Calculated properties

According to r2SCAN+rVV10, 237Np Mössbauer spectroscopy of K3Sr2NpSe6 in No. 12 has a Np isomer shift relative to NpAl2 of -12 mm/s.

At the r2SCAN level, CeAuPb in P63/mmc shows a Ce 5d electron count per atom (filled states) of 2.0, a centroid of the occupied Ce 5d PDOS (EF = 0) of -2.38 eV, a Ce 4f electron count per atom (filled states) of 1.2, a centroid of the occupied Ce 4f PDOS (EF = 0) of -0.68 eV, an Au 5d electron count per atom (filled states) of 9.6 and a centroid of the occupied Au 5d PDOS (EF = 0) of -4.84 eV.

At the r2SCAN level, Mg3CoPd12 in No. 123 shows a ⟨V_Bader⟩(Mg) of 5.3 Å3, a ⟨V_Bader⟩(Co) of 11.1 Å3 and a ⟨V_Bader⟩(Pd) of 17.7 Å3.

At the r2SCAN level, YCuO3 in Pnma shows an electron polaron effective mass of 1.7 m0.

At the r2SCAN level, KCr4VSe8 in P-1 shows a ⟨V_Bader⟩(K) of 23.1 Å3, a ⟨V_Bader⟩(Cr) of 10.8 Å3, a ⟨V_Bader⟩(V) of 10.3 Å3 and a ⟨V_Bader⟩(Se) of 28.8 Å3.

According to r2SCAN, Ba4Fe2S4I5 in I4/m has a Weiss temperature of -613 K.

According to r2SCAN, NaZr2(PO4)3 in R-3c (at 300 K) has a κ_lat of 2.1 W/(m·K), an isotopically pure κph of 2.1 W/(m·K), a κph with boundary scattering for 100 nm grains of 1.8 W/(m·K), a lattice thermal diffusivity of 1.1 mm²/s and a heat-capacity-weighted anharmonic phonon linewidth as a percentage of frequency of 3.7.

At the r2SCAN+rVV10 level, C2221 Y3TaO7(010) on P-43m Cu3TaS4(100) shows a W_sep of 0.72 J/m^2 and an interface dipole potential of -1.91 eV.

At the r2SCAN + SOC level, Ni2Pd6Au in No. 12 shows a magnetocrystalline anisotropy energy per unit volume of 0.40 MJ/m³, a MAE of 0.16 meV per magnetic atom, a magnetocrystalline anisotropy field μ₀H_A of 3.1 T, a κ (magnetic hardness) of 2.19 and a theoretical limit of the magnetic energy product (BH)_max of 21 kJ/m³.

According to r2SCAN, Ca2BiZrO6 in No. 146 has a volume of 14.1 Å3/atom.

At the HSE06 + SOC level, the Ge/Si0.5625Ge0.3125Sn0.125 heterojunction on Ge(001) (remark: the electron barrier from the first layer into the second missed its lab check) shows a barrier height for electrons going from the first layer to the second layer of -0.162 eV.

At the r2SCAN level, BaAu2Ga in No. 59 shows an absolute value of the nuclear quadrupole coupling constant of gold of 306 MHz and a frequency of the uppermost Au NQR line of 154 MHz.

According to G0W0 and the Wannier-Mott model, for the lowest exciton, which may be dark or indirect, KCu4AsS4 in No. 4 (on the r2SCAN structure) (remark: with the binding by the Wannier–Mott model) has a calculated optical band gap of 2.14 eV.

According to r2SCAN with HSE06 band edges, Cl on O's site in Hf3O3N2 in Cmcm (site 8f at 0 0.04 0.12, in the growth that favours it most) has an E_f(q = +1, EF = E_VBM) of -0.97 eV, an E_f(q = 0, EF = E_VBM) of 2.54 eV and an E_f(q = -1, EF = E_VBM) of 6.25 eV.

According to r2SCAN + SOC, CaVGe3 in No. 194 has a magnetocrystalline anisotropy energy per unit volume of 0.017 MJ/m³ and a MAE of 0.0097 meV per magnetic atom.

According to r2SCAN+rVV10, BiIn3Te4 in No. 71 has an energy of the lowest-lying plasmon of 14.13 eV and a width of the photon-energy range with hyperbolic dispersion of 0.00 eV.

According to r2SCAN, Ca4Zn in P-421c has an interstitial electron count per f.u. of 0.31.

According to r2SCAN + SOC, Ca2YNi9 in No. 166 has a magnetocrystalline anisotropy energy per unit volume of 0.061 MJ/m³ and a MAE of 0.0072 meV per magnetic atom.

According to r2SCAN + SOC, FeCo6Ga in P-6m2 has an orbital moment of Fe for c-axis magnetisation of 0.062 μB and a Fe orbital moment for magnetization along the a axis of 0.063 μB.

According to r2SCAN, Tl2B12H12 (thallium dodecahydro-closo-dodecaborate) in No. 202 (at 300 K) has an ω at 50% κph accumulation of 21 1/cm and an ω at 90% κph accumulation of 49 1/cm.

At the r2SCAN+U+rVV10 level, TlBaFe2Br8 in No. 1 shows a conduction-band density-of-states effective mass of 14 m0, a 300 K effective density of conduction-band states NC of 1.4e+21 cm^-3, a gap to the next-higher conduction band in the same spin channel of 0.02 eV, an effective mass (holes) of 20 m0, a density of states effective mass of holes of 9.6 m0 and an effective DOS Nv (T = 300 K) of 7.5e+20 cm^-3.

At the r2SCAN+rVV10 level, a bilayer with PdS2 on top of HfS2 shows an interface dipole energy of -0.059 eV.

At the r2SCAN level, La4CuIn3 in No. 123 shows a universal anisotropic index of 1.6.

At the HSE06 + SOC level, BaCuScSe3 in Cmcm shows an intrinsic a-axis conductivity per unit relaxation time (σa/τ) at T = 600 K of 9.1e-06 ×10¹⁸ per Ω m s, a σb/τ (undoped, 600 K) of 3.2e-06 ×10¹⁸ per Ω m s and an intrinsic electrical conductivity in the c direction divided by the relaxation time at 600 K of 4.3e-06 ×10¹⁸ per Ω m s.

According to r2SCAN + SOC, FeSn (iron monostannide) in No. 12 has a theoretical limit of the magnetic energy product (BH)_max of 129 kJ/m³.

At the r2SCAN level, Ca5Pd2Au2 in No. 64 shows an absolute value of the nuclear quadrupole coupling constant of gold of 24.5 MHz and a frequency of the uppermost Au NQR line of 12.4 MHz.

At the DD-RSH-CAM level, a vacancy on the selenium sublattice (V_{Se}) in GeIrSe in No. 4 (site 2a at 0.15 0.75 0.62) shows a (−/0) defect level above the top of the valence band of 0.68 eV and a (−/0) defect level below the bottom of the conduction band of 0.46 eV.

According to r2SCAN+rVV10, K3NpSb3Se8 in No. 166 has a maximum sphere-projected spin moment of 3.07 μB.

At the r2SCAN level, Sr3GaAl in No. 59 shows an electronic DOS g(EF) of 0.47 per eV per atom and an unrenormalized Sommerfeld coefficient γ0 of 5.50 mJ/(mol K²).

At the r2SCAN level, Lu3Os in No. 62 shows an electric field gradient (EFG) Vzz at osmium nuclei of 12.3 ×10²¹ V/m², a (Vxx − Vyy)/Vzz at the Os site of 0.30, an absolute value of the nuclear quadrupole coupling constant of osmium of 255 MHz and a frequency of the uppermost Os NQR line of 130 MHz.

According to r2SCAN, Ba2RhAu in No. 38 has an electric field gradient (EFG) Vzz at gold nuclei of 27.6 ×10²¹ V/m², a (Vxx − Vyy)/Vzz at the Au site of 0.87, an absolute value of the nuclear quadrupole coupling constant of gold of 365 MHz and a frequency of the uppermost Au NQR line of 204 MHz.

According to PBE0, Ta (tantalum) in No. 229 has a magnetic moment per atom of 0.00 μB/atom.